Simulation summary

- rock-salt magnesia, Na substituting for Mg next to N substituting for O, charge 0, spin 1, about C2v symmetry, nucleus: Mg with 5 O at 2.02 to 2.12 Å and 1 N at 2.22 Å, 2.22 Å from the atom with the most spin, mean of 4 alike: HSE06 (remark: the isotropic part lacks core polarization) isotropic ²⁵Mg hyperfine coupling a 1.76 MHz, axial ²⁵Mg hyperfine coupling b (A∥ = a + 2b) -0.50 MHz
- 4H-carborundum, Sc substituting for Si next to Mg substituting for Si, 4H polytype, charge 0, spin 3/2, on the hexagonal site of Si and the quasi-cubic site of Si, about Cs symmetry, nucleus: Mg with 4 C at 2.08 to 2.12 Å, part of the defect, 2.08 Å from the atom with the most spin: r2SCAN on HSE06 geometries (remark: the ground state is unsure; the isotropic part lacks core polarization) isotropic ²⁵Mg hyperfine coupling a 5.32 MHz, axial ²⁵Mg hyperfine coupling b (A∥ = a + 2b) 0.71 MHz